Q: What does r2SCAN+U+rVV10 give for rhombohedral MnTl₃K₃Br₈ [R3̄m]?
A: The occupied Mn 3d band center relative to the valence band maximum is -3.14 eV, the Br 4p electron count per atom (filled states) is 5.6 and the occupied Br 4p band center relative to the valence band maximum is -1.58 eV.

Q: What does r2SCAN+U+rVV10 give for monoclinic VInHgCl₆ [C2]?
A: The occupied V 3d band center relative to the valence band maximum is -2.60 eV, the Cl 3p electron count per atom (filled states) is 5.4 and the occupied Cl 3p band center relative to the valence band maximum is -3.26 eV.

Task: estimate the r2SCAN+rVV10 result for Ba2ZrSeS3 [Immm].
Answer: occupied S 3p band center relative to the valence band maximum -1.63 eV

Task: estimate the r2SCAN+rVV10 result for Cs2LiAsS4 [Fddd].
Answer: occupied S 3p band center relative to the valence band maximum -1.50 eV

Q: What does r2SCAN+rVV10 give for monoclinic Sn₂SrRb₂Te₄ [C2/m]?
A: The occupied Te 5s band center relative to the valence band maximum is -10.74 eV, the Te 5p electron count per atom (filled states) is 4.8 and the occupied Te 5p band center relative to the valence band maximum is -2.05 eV.

Task: estimate the r2SCAN+rVV10 result for KTl2SbBr6 [R3].
Answer: occupied Sb 5s band center relative to the valence band maximum -7.37 eV, Sb 5p electron count per atom (filled states) 2.1, Br 4p electron count per atom (filled states) 5.4 and occupied Br 4p band center relative to the valence band maximum -1.76 eV

Task: estimate the r2SCAN+rVV10 result for YVSeS3 [P-1].
Answer: occupied S 3p band center relative to the valence band maximum -2.46 eV

Q: What does DFT-r2SCAN give for monoclinic TiInCuS₃ [P2₁/m]?
A: The occupied Ti 3d band center relative to the valence band maximum is -3.35 eV, the S 3p electron count per atom (filled states) is 4.7 and the occupied S 3p band center relative to the valence band maximum is -3.74 eV.

Task: estimate the r2SCAN+rVV10 result for rhombohedral Hg₂GeS [R3m].
Answer: occupied S 3p band center relative to the valence band maximum -3.96 eV

Q: What does r2SCAN+rVV10 give for Ag2CdSiSe4 [I-42m]?
A: The occupied Se 4p band center relative to the valence band maximum is -3.01 eV.

Q: What does r2SCAN+rVV10 give for SnCs₂I₆ double perovskite?
A: The occupied I 5p band center relative to the valence band maximum is -1.35 eV.

Q: What does DFT-r2SCAN give for monoclinic CdNa₂Ge₂S₆ [Cc]?
A: The occupied S 3p band center relative to the valence band maximum is -1.89 eV.